Calculated properties

crystal	symmetry	case	experimental value	method	result
triclinic CsCuSe4 (cesium copper selenide)	P-1, #2	-	-	r²SCAN	density 4.50 g/cm³; energy above competing phases 9 meV/atom; cohesive energy 2.95 eV/atom
Li2Ba2MnO4F3	P-421m	-	-	r²SCAN	density 4.28 g/cm³; energy above competing phases 34 meV/atom; cohesive energy 4.97 eV/atom
orthorhombic Cs-Au-Bi compound Cs2AuBi	Cmcm, #63	-	-	GGA-PBE	density 6.00 g/cm³; energy above competing phases -90 meV/atom; cohesive energy 2.20 eV/atom
tetragonal CsMnF4 (cesium manganese fluoride)	P4/mbm, #127	-	-	r2SCAN+U	density 4.29 g/cm³
rhombohedral ScCr2VO6 (scandium chromium vanadium oxide)	R3, #146	-	-	r2SCAN+rVV10	density 4.83 g/cm³; energy above competing phases 33 meV/atom; cohesive energy 6.24 eV/atom
HfNi6Be6	C2/m	-	-	r²SCAN	density 7.46 g/cm³; energy above competing phases 111 meV/atom; cohesive energy 4.74 eV/atom; states at Fermi level 0.43 per eV per atom
trigonal LiAlSBr2	P3m1, #156	-	-	r²SCAN	density 3.01 g/cm³; energy above competing phases 110 meV/atom; cohesive energy 3.51 eV/atom
trigonal Tl2PbTeBr2	P3m1, #156	-	-	r²SCAN	density 6.82 g/cm³; cohesive energy 2.78 eV/atom
rhombohedral lead selenide (PbSe)	R3m, #160	-	PbSe (Fm-3m): cohesive energy 523 kJ/mol (heats of formation); PbSe (rock salt, Fm-3m): density 8.3 g/cm³ (300 K)	r2SCAN+rVV10	density 7.33 g/cm³; energy above competing phases 171 meV/atom; cohesive energy 3.40 eV/atom
Ag2NiO2	P-3m1	-	-	r²SCAN	density 8.14 g/cm³; energy above competing phases 12 meV/atom; cohesive energy 3.85 eV/atom; states at Fermi level 0.37 per eV per atom
hexagonal Li2PdP (lithium palladium phosphide)	P6_3/mmc, #194	-	-	r²SCAN	density 4.39 g/cm³; energy above competing phases 10 meV/atom; cohesive energy 3.38 eV/atom; states at Fermi level 0.39 per eV per atom
W7Os3B2C6	P-6m2	no spin	-	r²SCAN	density 16.48 g/cm³; cohesive energy 7.84 eV/atom; states at Fermi level 0.225 per eV per atom
perovskite ErGaO3	-	-	-	GGA-PBE	density 8.49 g/cm³; energy above competing phases 50 meV/atom
trigonal Rb2YTiCl6 (rubidium yttrium titanium chloride)	P-3m1, #164	-	-	r2SCAN+U	density 3.00 g/cm³; energy above competing phases 99 meV/atom
B2 MnNi	Pm-3m	-	-	r²SCAN	density 7.57 g/cm³; cohesive energy 4.23 eV/atom; states at Fermi level 0.507 per eV per atom
trigonal CsMo3O8 (cesium molybdenum oxide)	P-3m1, #164	-	-	r2SCAN+U	density 3.83 g/cm³; energy above competing phases -1 meV/atom